DFT results

| Formula | Space group | System | measured | Functional | Magnetic moment [μB/atom] |
|---|---|---|---|---|---|
| hexagonal iron germanide | P6/mmm, no. 191 | +3% uniaxial strain along [0001], other dimensions held | unstrained FeGe (B20, P213): saturation moment per atom 0.5 μB (bulk, field-saturated helimagnet) | DFT (r2SCAN) | 1.15 |
| Ni4Cu3Ag2 | Imm2, no. 44 | - | - | DFT (PBEsol) | 0.07 |